DFT results

According to r2SCAN, Ag2Se3 [#71] has a V/N of 22.7 Å3/atom.
According to SG4, CdZn4SeTe4 [#44] has a frequency of the lowest Γ-point optical mode (negative values denote imaginary frequencies) of 40.49 cm-1.
According to MACE-MPA-0 (machine-learned potential), Sr2RhCoN [#123] has a G_VRH of 26.42 GPa, a VRH-averaged elastic modulus E of 68.52 GPa, a c11 of 93.86 GPa, a c12 of 6.20 GPa, a c13 of 38.24 GPa and a c33 of 214.6 GPa.
At the r2SCAN level, Cr2CN [#187] shows an a of 2.702 Å, a cell parameter along the c axis of 5.170 Å, a density of 6.602 g/cm³ and a mean nearest-neighbour distance of 2.024 Å.
At the r²SCAN+rVV10 level, HfTi3Bi2P2 [#156] shows a V/N of 19.3 Å3/atom.
At the PBEsol+DMFT level, MgMn6Se5Te2 [R3m] shows a theoretical electronic band gap of 1.97 eV.
According to PBEsol, MgCo2Ge [P4/mmm] has a frequency of the lowest Γ-point optical mode (negative values denote imaginary frequencies) of 155.2 cm-1.
At the r2SCAN level, Sr2Pd4ZnPb3 [#115] shows a density of 8.969 g/cm³, a mean nearest-neighbour distance of 2.865 Å, an a of 4.746 Å, a cell parameter along the c axis of 10.58 Å and an avg. 1NN shell distance (Pb site) of 2.711 Å.
At the PET-OMat-S (machine-learned potential) level, Ti3NbCu2 [#123] shows a bulk modulus B of 122 GPa.
At the PBEsol level, AgAlIBr3 [#1] shows an electron effective mass m* of 0.34 m_e.
According to PBEsol, AgAuN2O6 [#3] (at 4 GPa) has a d_max from N to its first coordination shell of 1.293 Å and a volume strain εV of -8.732 %.
According to r2SCAN, CoGa2S4 [I-4] (spins parallel) has a total magnetic moment per atom of 0.43 μB per atom.